First-principles data

Crystal; Symmetry; Functional; Result
Tl₂HgSiTe₄; I-42m; r2SCAN+rVV10; volume per atom 31.4 Å3/atom
AuAl; P2₁3; DFT-r2SCAN; net spin moment 0.00 Bohr magnetons per atom
Li₁₆Nd₅S₄Cl₂₃; F-43m; r2SCAN+rVV10; "lowest optical phonon frequency 32 1/cm; ω_min of the polar optical modes 43 1/cm; width of the range with a negative dielectric constant within the 30–330 cm⁻¹ window 100 1/cm"
GeSiO₃; R-3; rev-vdW-DF2; calculated VBM–CBM gap 2.87 eV